Calculated properties

| Formula | Space group | Case | Functional | Remark | Result |
|---|---|---|---|---|---|
| WC-type NbN | P-6m2 | - | HSE12 | - | density of states within about 0.2 eV of the Fermi energy 0.021 states/eV per atom |
| VSSe | Cm, No. 8 | - | rev-vdW-DF2 | - | density of states within about 0.2 eV of the Fermi energy 0.571 states/eV per atom; spin polarisation near the Fermi level -35.98 %; largest local magnetic moment (spin contribution) 0.766 μ_B |
| La<sub>4</sub>SnAsTe<sub>2</sub> | P2/m, No. 10 | constrained to the La<sub>4</sub>GeAsTe<sub>2</sub> lattice | r²SCAN+rVV10 | - | density of states within about 0.2 eV of the Fermi energy 0.320 states/eV per atom |
| Hf5TaVC3 | P3m1 | at 1.5 GPa | r²SCAN | - | density of states within about 0.2 eV of the Fermi energy 0.390 states/eV per atom; spin polarisation near the Fermi level 16.59 %; largest local magnetic moment (spin contribution) 2.046 μ_B |
| Zr5Ni4Al | P4/m | +0.8% uniaxial strain along [110] | LDA | - | density of states within about 0.2 eV of the Fermi energy 0.708 states/eV per atom |
| Sc<sub>3</sub>PbO | Pm-3m, No. 221 | - | GGA-PBEsol | - | density of states within about 0.2 eV of the Fermi energy 1.001 states/eV per atom; Voigt–Reuss–Hill shear modulus 33.90 GPa; modulus of elasticity (Hill average) 91.71 GPa; elastic stiffness c11 136.0 GPa; elastic stiffness c12 87.61 GPa; elastic stiffness c44 42.48 GPa |
| Cd<sub>4</sub>SnS<sub>3</sub>Te<sub>2</sub> | R3m, No. 160 | - | mBEEF | - | density of states within about 0.2 eV of the Fermi energy 0.163 states/eV per atom |
| PdPt3In4 | Im-3m | +1.5% uniaxial strain along [110] | r²SCAN | - | density of states within about 0.2 eV of the Fermi energy 0.312 states/eV per atom; E<sub>strain</sub> 0.562 meV/atom; σ (uniaxial, tension positive) 0.853 GPa |
| ScCu<sub>2</sub>TaO<sub>6</sub> | R3, No. 146 | - | AM05 | doubtful | density of states within about 0.2 eV of the Fermi energy 0.493 states/eV per atom; spin polarisation near the Fermi level -42.90 %; largest local magnetic moment (spin contribution) 0.579 μ_B |
| Sc2PSe | Pmmn | on the lattice of Sc2AsSe | r²SCAN | - | density of states within about 0.2 eV of the Fermi energy 0.361 states/eV per atom; Voigt–Reuss–Hill shear modulus 56.89 GPa; modulus of elasticity (Hill average) 136.9 GPa; ν<sub>H</sub> 0.203; polycrystalline longitudinal elastic wave velocity v<sub>l</sub> 6.142 km/s; polycrystalline shear wave velocity 3.750 km/s |
| Mn<sub>4</sub>Co<sub>2</sub>PbSi | P-4m2, No. 115 | - | GGA-PBEsol | doubtful | density of states within about 0.2 eV of the Fermi energy 0.735 states/eV per atom; spin polarisation near the Fermi level 47.14 %; largest local magnetic moment (spin contribution) 2.987 μ_B |
| Ta<sub>4</sub>Ga<sub>3</sub>Al | Pmm2, No. 25 | +1% uniaxial deformation along [001] | HSE06 | - | density of states within about 0.2 eV of the Fermi energy 0.199 states/eV per atom; E<sub>strain</sub> 1.184 meV/atom; σ (uniaxial, tension positive) 2.367 GPa |
| Ir<sub>2</sub>CuAl<sub>4</sub> | R-3m, No. 166 | ε<sub>biax</sub> = +1.5% in the (0001) plane | SCAN | - | density of states within about 0.2 eV of the Fermi energy 0.241 states/eV per atom |
| Cr<sub>2</sub>Ir<sub>2</sub>C | R-3m, No. 166 | - | GGA-PBEsol | - | density of states within about 0.2 eV of the Fermi energy 0.766 states/eV per atom |
| Ca<sub>2</sub>Ag | I4/mcm, No. 140 | - | BLYP | - | density of states within about 0.2 eV of the Fermi energy 0.802 states/eV per atom |
| MnAu<sub>3</sub>Ga | P2<sub>1</sub>/m, No. 11 | NM calculation | TASK | - | density of states within about 0.2 eV of the Fermi energy 1.248 states/eV per atom |
| Ta2B | I4/mcm | +3% uniaxial strain along [100] | LAK | - | density of states within about 0.2 eV of the Fermi energy 0.420 states/eV per atom |
| Pd<sub>7</sub>Al<sub>3</sub> | C2/m, No. 12 | - | LDA | - | density of states within about 0.2 eV of the Fermi energy 0.305 states/eV per atom |
| Sc<sub>4</sub>AuAg<sub>2</sub>Cd | R-3m, No. 166 | +2% uniaxial deformation along [0001] | HSE06 | - | density of states within about 0.2 eV of the Fermi energy 0.546 states/eV per atom |
| Ta<sub>2</sub>MoS<sub>5</sub>Se | Cm, No. 8 | shear strain of +1.5% between the [100] and [010] directions | HSE06+D3(BJ) | - | density of states within about 0.2 eV of the Fermi energy 0.440 states/eV per atom; E<sub>strain</sub> 1.013 meV/atom; shear stress σ<sub>s</sub> 1.239 GPa |
| CaSr3Pd | I4mm | - | AM05 | - | density of states within about 0.2 eV of the Fermi energy 0.744 states/eV per atom |
| Mn<sub>4</sub>SiC<sub>2</sub>As | P-6m2, No. 187 | - | r²SCAN | not the ground state | density of states within about 0.2 eV of the Fermi energy 0.466 states/eV per atom; spin polarisation near the Fermi level -3.50 %; largest local magnetic moment (spin contribution) 2.211 μ_B |
| Ba<sub>6</sub>MgPbO<sub>2</sub> | Fm-3m, No. 225 | ε<sub>biax</sub> = -1% in the (001) plane | AM05 | - | density of states within about 0.2 eV of the Fermi energy 0.972 states/eV per atom |
| HfPd<sub>2</sub>In | P4/mmm, No. 123 | - | r²SCAN | - | density of states within about 0.2 eV of the Fermi energy 0.561 states/eV per atom; Voigt–Reuss–Hill shear modulus 33.36 GPa; modulus of elasticity (Hill average) 93.29 GPa; elastic stiffness c11 231.7 GPa; elastic stiffness c12 98.06 GPa; elastic stiffness c13 132.2 GPa |
| MnPd<sub>8</sub> | I4/mmm, No. 139 | ε<sub>biax</sub> = -1.5% in the (110) plane | HSE06 | - | density of states within about 0.2 eV of the Fermi energy 0.432 states/eV per atom; spin polarisation near the Fermi level -59.32 %; largest local magnetic moment (spin contribution) 4.417 μ_B; E<sub>strain</sub> 4.405 meV/atom; mean in-plane stress (negative in compression) -3.244 GPa |
| IrAl<sub>2</sub> | Fm-3m, No. 225 | -1% uniaxial deformation along [111] | GGA-PBEsol | - | density of states within about 0.2 eV of the Fermi energy 0.421 states/eV per atom; ⟨v<sub>F</sub>⟩ 8.428 10⁵ m/s; E<sub>strain</sub> 0.741 meV/atom; σ (uniaxial, tension positive) -1.356 GPa |
| VMnPd6 | P4/mmm | at 10 GPa | PBEsol+SOC | - | density of states within about 0.2 eV of the Fermi energy 0.638 states/eV per atom; largest local magnetic moment (spin contribution) 3.812 μ_B; maximum absolute m<sub>orb</sub> over all atomic sites 0.012 μ_B |
| Ta2Se3 | P21/m | -3% biaxial strain in the (001) plane | HSE06 | - | density of states within about 0.2 eV of the Fermi energy 0.312 states/eV per atom; E<sub>strain</sub> 17.98 meV/atom; mean in-plane stress (negative in compression) -4.980 GPa |
| BaPbAu<sub>2</sub>As<sub>2</sub> | P-3m1, No. 164 | ε<sub>biax</sub> = -0.8% in the (11-20) plane | r²SCAN | - | density of states within about 0.2 eV of the Fermi energy 0.134 states/eV per atom; E<sub>strain</sub> 1.142 meV/atom; mean in-plane stress (negative in compression) -0.839 GPa |
| NbFe<sub>2</sub> | Fd-3m, No. 227 | NM calculation | LAK | - | density of states within about 0.2 eV of the Fermi energy 1.430 states/eV per atom |
| Cr<sub>2</sub>Mn | C2/m, No. 12 | ε<sub>biax</sub> = +3% in the (010) plane | LDA | - | density of states within about 0.2 eV of the Fermi energy 1.400 states/eV per atom |
| Zr3In2Ga | P4/mmm | - | AM05 | - | density of states within about 0.2 eV of the Fermi energy 0.716 states/eV per atom |